| Formula | Space group | System | Method | Remark | Result |
|---|---|---|---|---|---|
| As₂In₃P | I4̄m2 | - | GFN1-xTB (tight binding) | - | polycrystalline shear modulus in the Voigt-Reuss-Hill approximation 16.73 GPa; E_VRH 45.75 GPa; elastic constant C11 83.55 GPa; elastic constant C12 38.72 GPa; elastic constant C13 49.51 GPa; elastic constant C33 73.45 GPa |
| Ag₂AlBaMg | F222 | F222 site ordering | PET-OMAD-S (machine-learned potential) | - | polycrystalline shear modulus in the Voigt-Reuss-Hill approximation 12.54 GPa; E_VRH 34.40 GPa; largest normal-mode wavenumber at the simulation cell's Brillouin-zone center 227.1 1/cm; energy relative to the I4̄m2 ordering -0.088 meV per atom; ν_VRH 0.372; polycrystalline P-wave velocity 3.330 km/s |
| SrS3 | Aea2 | +2.4% biaxial strain in the (001) plane, other dimensions held | LDA | - | mh* (harmonic average over directions) 0.618 mₑ; elastic strain energy 8.075 meV per atom; mean in-plane normal stress in the tension-positive convention 2.199 GPa |
| AsGaInSb | Pmm2 | - | r2SCAN | - | volumetric mass density 5.524 g/cm^3; average nearest-neighbor distance 2.609 Å; unit cell dimension a 4.315 Å; cell parameter along the b axis 4.328 Å; c lattice constant 18.41 Å; average of the 4 shortest interatomic distances from the Sb site 2.716 Å |
| OZnZr₂ | Cmcm | - | HSE06 | - | computed VBM–CBM gap 0.00 eV |
| GeSiCSn | I212121 | +2% uniaxial strain along [010], other dimensions held | mBEEF | - | computed VBM–CBM gap 0.74 eV |
| ZrNiSi2 | Pmn21 | - | SCAN | doubtful: it includes the strain energy of another functional's geometry | formation enthalpy -0.65 eV atom⁻¹ |
| BGa₃P₄ | I4̄2m | under an applied pressure of 3 GPa | r2SCAN | - | mh* (harmonic average over directions) 0.263 mₑ |
| Bi₂HfO₆Sr | R3 | - | PBEsol | - | computed VBM–CBM gap 3.05 eV |
| ThCr2Si2-type Co₂P₂Sm | - | uniaxially strained by -0.8% along [001] | PBEsol | - | mean transverse strain ε_trans 0.198 % |
| antiperovskite HLi₃Se | - | (111) in-plane biaxial strain of +1% | PET-OMat-S+D3(BJ) (machine-learned potential) | - | elastic strain energy 0.799 meV per atom; mean in-plane normal stress in the tension-positive convention 1.117 GPa |
| RbVBr6 | F-43m | +3% uniaxial strain along [001] | PET-OMat-S+D3(BJ) (machine-learned potential) | - | cell volume per atom 33.6 A^3/atom |
| KCNSe | Pbcm | - | PBEsol | - | softest optical mode frequency at q = 0 (negative if unstable) 42.38 1/cm; mean electronic dielectric constant ε∞ 3.207; directionally averaged long-wavelength refractive index 1.791 |
| CoGaHf₄ | P4/mcc | - | PBEsol | - | cell volume per atom 18.3 A^3/atom |
| CeInRh | P6̄2m | (0001) in-plane biaxial strain of +0.75% | SOGGA11 | - | D(E) averaged from about 0.2 eV below to about 0.2 eV above EF 1.469 states/eV per atom; elastic strain energy 0.328 meV per atom; mean in-plane normal stress in the tension-positive convention 0.762 GPa |
| InLi₂Y₂ | P4/mbm | - | PBEsol | doubtful | D(E) averaged from about 0.2 eV below to about 0.2 eV above EF 1.048 states/eV per atom |